Calculated properties

V_O containing one H in amorphous In_2Ga_1Zn_1O_x, mean over 3 sites with 1 In + 1 Ga + 1 Zn around the site by HSE06 (remark: a learned potential made the glass; not checked against measurements) -> lowest activation energy for one-step transfer of H from metal to oxygen forming OH, charge +1 1.35 eV
oxygen vacancy (V_O) in amorphous gallium zinc oxide with Ga:Zn = 1:5, O site coordinated to 4 Zn, mean of 9 sites by HSE06 (remark: a learned potential made the glass; not checked against measurements) -> lowest one-hop vacancy diffusion barrier, q = +2 0.82 eV
an O vacancy in amorphous In-Ge oxide (In:Ge = 5:1), mean over sites by HISS (remark: a learned potential made the glass; not checked against measurements) -> lowest one-hop vacancy diffusion barrier, q = +2 0.72 eV
interstitial F in amorphous In-Ga-Zn oxide (In:Ga:Zn = 1:2:1), mean over sites by HISS (remark: a learned potential made the glass; not checked against measurements; a lower hop is often missed; one hop doesn't show how mobile it is) -> lowest Em for one F hop, q = -1 0.99 eV